{"formula": "Pt3Ni3GeSi2", "sg": "P-62m, #189", "xc": "DFT (r2SCAN)", "modulus of rigidity [GPa]": 57, "Young's modulus E [GPa]": 158}
{"formula": "AcNiGa", "sg": "P4/nmm", "xc": "DFT (r2SCAN)", "magnetic moment [μB per atom]": 0.0}
{"formula": "GeOF2", "sg": "Pnma, #62", "xc": "r2SCAN+rVV10", "E_compound − E_competing phases [meV atom⁻¹]": 50}
{"formula": "Ag3TaTe4 (silver tantalum telluride)", "sg": "P-43m, #215", "case": "H at an interstitial site", "xc": "r2SCAN+rVV10, against HSE06's band edges", "donor transition level below the conduction band minimum [eV]": 1.45, "acceptor charge transition level referenced to the VBM [eV]": 0.71, "energy separation between the deepest defect level and the nearest band edge [eV]": 0.71, "formation energy of H_i⁺ at the VBM [eV]": 1.47}
{"formula": "MoS2 (molybdenum sulfide)", "sg": "C2/m, #12", "xc": "hybrid DFT (HSE06)", "computed VBM–CBM gap [eV]": 0.0}
{"formula": "MgLiSbO4", "sg": "I-42d, #122", "xc": "DFT (r2SCAN)", "B0 [GPa]": 119}
{"formula": "HfNb3Se2", "sg": "C2/m", "case": "(001) surface", "xc": "r2SCAN+rVV10", "work function [eV]": 3.8}
{"formula": "PbScO2 (lead scandium oxide)", "sg": "R-3m, #166", "xc": "DFT (r2SCAN)", "ρ_calc [g cm⁻³]": 7.51, "E_compound − E_competing phases [meV atom⁻¹]": 107, "cohesive energy [eV per atom]": 5.75, "D(EF) [per eV per atom]": 0.09}
{"formula": "Zn4B6O12Se", "sg": "I-43m", "case": "Al on Zn's site", "xc": "the study of a defect in HSE06 (with r2SCAN's lattice and size correction)", "HSE06 depth of the Al donor level below the CBM [eV]": 0.46, "HSE06 defect acceptor level above the VBM [eV]": 5.69, "HSE06 energy separation between the deepest defect level and the nearest band edge [eV]": 0.46}
{"formula": "Zn6Ba5Li5K7GeF36", "sg": "Cm, #8", "xc": "DFT (r2SCAN)", "formation energy [eV per atom]": -3.2}
{"formula": "La3LiSiS7", "sg": "P6_3, #173", "xc": "r2SCAN+rVV10", "modulus of rigidity [GPa]": 36, "Young's modulus E [GPa]": 93}
{"formula": "BaBi4Ti4O15 (barium bismuth titanium oxide)", "sg": "Cm, #8", "xc": "DFT (r2SCAN)", "magnetic moment [μB per atom]": 0.0}